DFT results

Within r2SCAN meta-GGA, Ni3(O2)4 (R-3) is found to have a magnetization M of 0.1 μ_B/atom.
Within r2SCAN+rVV10, Sc2Te (Pnma) is found to have a magnetization M of 0.0 μ_B/atom.
KGaGeS4 (P2_1) was studied in r2SCAN meta-GGA, where its magnetization M equals 0.0 μ_B/atom.
Mg4OF6 (P42/nmc) was studied in r2SCAN meta-GGA, where its magnetization M equals 0.0 μ_B/atom.
Within DFT (PBEsol), A15 Cr3Ru (Pm-3n) is found to have a magnetization M of 0.0 μ_B/atom.
Y2V3O9 (P2_1) was studied in r2SCAN+U, where its magnetization M equals 0.2 μ_B/atom.
Ba16Hf3Ti12SiO48 (I4mm) was studied in HSEsol, where its magnetization M equals 0.0 μ_B/atom.
Within r2SCAN meta-GGA, AgMo6Se8 (R-3) (remark: the magnetic order is undecided) is found to have a magnetization M of 0.0 μ_B/atom.
GaSeCl (Pnnm) was studied in r2SCAN+rVV10, where its magnetization M equals 0.0 μ_B/atom.
Sr4BiZrV6O22 (P1) was studied in r2SCAN meta-GGA (remark: the magnetic order is undecided), where its magnetization M equals 0.0 μ_B/atom.
Within HSE06 hybrid DFT, Zr3PtC (Cmcm) is found to have a magnetization M of 0.0 μ_B/atom.
rocksalt MgSe was studied in HSE06 hybrid DFT, where its magnetization M equals 0.0 μ_B/atom.
Within HSE06+D3, Pb18TiSiO22 (I4) is found to have a magnetization M of 0.0 μ_B/atom.
Dy5SiS5 (Cm) was studied in r2SCAN meta-GGA (remark: 4f moments left out), where its magnetization M equals 0.0 μ_B/atom.
Within HSE06 hybrid DFT, brownmillerite Sr2In2O5 is found to have a magnetization M of 0.0 μ_B/atom.
Within r2SCAN+rVV10, In7RhSe20 (P1) is found to have a magnetization M of 0.0 μ_B/atom.
HoClF2 (Pnma) was studied in r2SCAN+rVV10 (remark: 4f moments left out), where its magnetization M equals 0.0 μ_B/atom.
Within r2SCAN+rVV10, Sr2OCl2 (Ibam) is found to have a magnetization M of 0.0 μ_B/atom.
Within r2SCAN+U, CoW3(PO4)6 (R3) (remark: the magnetic order is undecided) is found to have a magnetization M of 0.0 μ_B/atom.
Within r2SCAN meta-GGA, LiGdZn2Ge2 (P6_3/mmc) (remark: the magnetic order is undecided) is found to have a magnetization M of 0.0 μ_B/atom.
La6Sn3O2 (I4/mmm) was studied in r2SCAN meta-GGA, where its magnetization M equals 0.0 μ_B/atom.
Pr2Pd2Cd (P4/mbm) was studied in r2SCAN meta-GGA (remark: 4f moments left out), where its magnetization M equals 0.0 μ_B/atom.
Sc10Ga3Sb3 (P-62m) was studied in r2SCAN+rVV10 (remark: the magnetic order is undecided), where its magnetization M equals 0.0 μ_B/atom.
HfVIr (Cmcm) was studied in r2SCAN meta-GGA (remark: the magnetic order is undecided), where its magnetization M equals 0.0 μ_B/atom.
Co15SiB16 (Cm) was studied in r2SCAN meta-GGA, where its magnetization M equals 0.0 μ_B/atom.
Sc15VC8 (P3m1) was studied in DFT (PBEsol), where its magnetization M equals 0.0 μ_B/atom.
Within r2SCAN meta-GGA, BaCuGa (P213) is found to have a magnetization M of 0.0 μ_B/atom.
FeCo7 (Fm-3m) was studied in r2SCAN meta-GGA, where its magnetization M equals 1.9 μ_B/atom.
Hf4Zr2N5 (C2/m) was studied in r2SCAN meta-GGA, where its magnetization M equals 0.0 μ_B/atom.
rhombohedral PbZrO3 (R3m) was studied in r2SCAN meta-GGA, where its magnetization M equals 0.0 μ_B/atom.
Zr8Nb7InC16 (P-1) was studied in r2SCAN meta-GGA, where its magnetization M equals 0.0 μ_B/atom.
Within r2SCAN meta-GGA, V2Re (P-3m1) is found to have a magnetization M of 0.0 μ_B/atom.